Calculated properties

Q: What does PBE0-D3(BJ)//ωB97X-D3(BJ) give for the gas-phase dissociative ionization e⁻ + Si(CH2Ph)(OMe)3 → Si(CH2Ph)(OMe)2⁺ + OCH3 + 2 e⁻ (remark: not checked against measurements)?
A: The thermochemical threshold energy at 0 K is 10.80 eV.

Task: estimate the B2GP-PLYP-D3(BJ)//ωB97X-D3(BJ) result for the electron-induced heterolytic cleavage RuCl2(CO) → RuCl(CO)⁺ + Cl⁻ in the gas phase (remark: not checked against measurements).
Answer: thermochemical threshold energy at 0 K 8.44 eV

Task: estimate the PBE0-D3(BJ)//ωB97X-D3(BJ) result for dissociative ionization of gas-phase ZrCl4(C2H4) by electron impact to give ZrCl3(C2H4)⁺ + Cl + 2e⁻ (remark: not checked against measurements).
Answer: thermochemical threshold energy at 0 K 11.15 eV

Q: What does B2GP-PLYP-D3(BJ)//ωB97X-D3(BJ) give for the gas-phase dissociative ionization e⁻ + Ir(MeCp)(CO)2 → Ir(MeCp)(CO)⁺ + CO + 2 e⁻ (remark: not checked against measurements)?
A: The thermochemical threshold energy at 0 K is 9.91 eV.

Task: estimate the r2SCAN-D4//ωB97X-D3(BJ) result for the gas-phase dissociative electron attachment e⁻ + SiH2(OSiMe3) → SiH2 + OSiMe3⁻ (remark: not checked against measurements).
Answer: thermochemical threshold energy at 0 K 1.87 eV

Task: estimate the ωB97M-V//ωB97X-D3(BJ) result for the gas-phase dissociative electron attachment e⁻ + Si(NMe2)3(NEtMe) → Si(NMe2)2(NEtMe)⁻ + NMe2 (remark: not checked against measurements).
Answer: thermochemical threshold energy at 0 K 3.18 eV

Q: What does r2SCAN-D4//ωB97X-D3(BJ) give for the gas-phase dissociative electron attachment e⁻ + 1-C4H8 → CH2CHCH2CH2⁻ + H (parent molecule: 1-butene) (remark: not checked against measurements)?
A: The thermochemical threshold energy at 0 K is 4.10 eV.

Q: What does B2GP-PLYP-D3(BJ)//ωB97X-D3(BJ) give for the gas-phase dissociative electron attachment e⁻ + AlBr3(NHMe2) → AlBr2(NHMe2) + Br⁻ (remark: not checked against measurements)?
A: The thermochemical threshold energy at 0 K is 1.38 eV.

Q: What does CCSD(T)//ωB97X-D3(BJ) give for the gas-phase dissociative electron attachment e⁻ + NEtMe2 → CH3N(CH2)CH2CH3⁻ + H (parent molecule: ethyldimethylamine) (remark: not checked against measurements)?
A: The thermochemical threshold energy at 0 K is 4.14 eV.

Task: estimate the PBE0-D3(BJ)//ωB97X-D3(BJ) result for the gas-phase dissociative ionization e⁻ + NiPr → iPr⁺ + N + 2 e⁻ (parent molecule: isopropylnitrene) (remark: not checked against measurements).
Answer: thermochemical threshold energy at 0 K 10.55 eV

Q: What does ωB97M-V//ωB97X-D3(BJ) give for the reaction FeF2(CO)3(g) + e⁻ → FeF2(CO)2⁻(g) + CO(g) (remark: not checked against measurements; a ground state's spin is unsure; spin-contaminated)?
A: The thermochemical threshold energy at 0 K is -1.41 eV.

Q: What does PBE0-D3(BJ)//ωB97X-D3(BJ) give for the ionizing electron–molecule collision e + W(C6H6) → C6H6 + W⁺ + 2e in the gas phase (remark: not checked against measurements; a ground state's spin is unsure)?
A: The thermochemical threshold energy at 0 K is 9.75 eV.

Q: What does B2GP-PLYP-D3(BJ)//ωB97X-D3(BJ) give for electron attachment to an isolated SiF2(SH) molecule with dissociation into neutral SiF2 and the SH⁻ anion (remark: not checked against measurements)?
A: The thermochemical threshold energy at 0 K is -0.40 eV.

Q: What does r2SCAN-D4//ωB97X-D3(BJ) give for the gas-phase dissociative ionization e⁻ + BH(OMe) → B(OMe)⁺ + H + 2 e⁻ (remark: not checked against measurements)?
A: The thermochemical threshold energy at 0 K is 11.31 eV.

Task: estimate the ωB97M-V//ωB97X-D3(BJ) result for the gas-phase dissociative ionization e⁻ + CoI(CO)3 → CoI(CO)2 + CO⁺ + 2 e⁻ (remark: not checked against measurements; a ground state's spin is unsure).
Answer: thermochemical threshold energy at 0 K 15.06 eV

Task: estimate the B2GP-PLYP-D3(BJ)//ωB97X-D3(BJ) result for the gas-phase ion-pair formation e⁻ + Ge2 → Ge⁺ + Ge⁻ + e⁻ (parent molecule: digermanium) (remark: not checked against measurements).
Answer: thermochemical threshold energy at 0 K 9.37 eV

Q: What does ωB97M-V//ωB97X-D3(BJ) give for the gas-phase dissociative electron attachment e⁻ + Ir(EtCp)(cod) → Ir(cod)⁻ + EtCp (cod: 1,5-cyclooctadiene) (remark: not checked against measurements)?
A: The thermochemical threshold energy at 0 K is 4.74 eV.

Task: estimate the PBE0-D3(BJ)//ωB97X-D3(BJ) result for the reaction Mo(CO)5(N2)(g) + e⁻ → Mo(CO)4(N2)⁻(g) + CO(g) (remark: not checked against measurements).
Answer: thermochemical threshold energy at 0 K -0.16 eV

Q: What does B2GP-PLYP-D3(BJ)//ωB97X-D3(BJ) give for the gas-phase dissociative ionization e⁻ + BiBr → Bi⁺ + Br + 2 e⁻ (remark: not checked against measurements; an atom's spin-orbit lowering may be too small)?
A: The thermochemical threshold energy at 0 K is 9.88 eV.

Q: What does PBE0-D3(BJ)//ωB97X-D3(BJ) give for the ionizing electron–FeBr2(CO)2 collision producing FeBr2(CO) + CO⁺ + 2e in the gas phase (remark: not checked against measurements)?
A: The thermochemical threshold energy at 0 K is 14.62 eV.

Task: estimate the ωB97M-V//ωB97X-D3(BJ) result for the appearance of F⁺ from gaseous ZnF2 under electron impact (co-products: ZnF + 2 e⁻) (remark: not checked against measurements).
Answer: thermochemical threshold energy at 0 K 22.55 eV

Q: What does r2SCAN-D4//ωB97X-D3(BJ) give for the gas-phase dissociative ionization e⁻ + BH2(vinyl) → BH2 + C2H3⁺ + 2 e⁻ (remark: not checked against measurements)?
A: The thermochemical threshold energy at 0 K is 13.45 eV.

Q: What does PBE0-D3(BJ)//ωB97X-D3(BJ) give for the gas-phase dissociative ionization e⁻ + MeCH=NH → CH3CNH + H⁺ + 2 e⁻ (parent molecule: ethanimine)?
A: The thermochemical threshold energy at 0 K is 17.53 eV.

Task: estimate the ωB97M-V//ωB97X-D3(BJ) result for the gas-phase dissociative electron attachment e⁻ + SnMe3(O2CH) → SnMe2(O2CH)⁻ + CH3 (remark: not checked against measurements).
Answer: thermochemical threshold energy at 0 K 0.69 eV